First-principles data

- CsRbAgInF6 in F-43m, no. 216: PET-MAD-S 1.6 (machine-learned potential) atomic volume 18.2 Å^3/atom
- lithium metaniobate in R-3, no. 148, in the unit cell of LiAsO3: vdW-DF-cx hole conductivity effective mass (directional harmonic mean) 1.978 m₀
- RbLaF4 in R-3m, no. 166, -0.8% (0001) biaxial strain: optB88-vdW elastic strain energy 0.896 meV atom⁻¹, average in-plane stress (tensile positive) -0.921 GPa
- ThRh2Si2 in I4/mmm, no. 139: PET-OMat-S (machine-learned potential) (remark: without LO-TO splitting) ω_max(Γ) 387 1/cm
- RuCoNiSi6 in I4mm: SevenNet-0 (machine-learned potential) (remark: without LO-TO splitting) ω_max(Γ) 361 1/cm
- HfTa2C3 in Cmcm, no. 63: PBEsol (remark: doubtful) electronic density of states near the Fermi level (within about 0.4 eV) 0.282 states/eV per atom
- NbSiC2 in R3m, +0.75% uniaxial strain along [1-100]: PBEsol c 16.54 Å, D_calc 4.944 g/cc, mean nearest-neighbour (NN) spacing 1.956 Å, shortest Nb nearest-neighbour distance 2.041 Å, distance from niobium to the furthest atom in its first coordination sphere 2.156 Å, ⟨ε⊥⟩ -0.181 %
- cubic BaCl2 in Fm-3m, +1.5% uniaxial strain along [001], other dimensions held: B3PW91 calculated minimum direct band gap 7.380 eV
- YCdInO4 in R3m, no. 160: HSE06 calculated minimum direct band gap 2.529 eV
- Ge2SSe in P4/mmm: PW91 bulk modulus K 59 GPa
- GaAlN2 in P3m1, no. 156, -1% uniaxial strain parallel to [11-20]: GW (G0W0 from PBEsol) calculated band-gap energy 4.29 eV
- Sn2GeSiO8 in C2, -1.5% uniaxial strain along [100]: MACE-MPA-0 (machine-learned potential) atomic volume 18.0 Å^3/atom